Computed values

Mg$_2$IrZn$_3$ [R$\bar{3}$m] was studied in r²SCAN, where its calculated band gap with spin-orbit coupling equals 0.00 eV.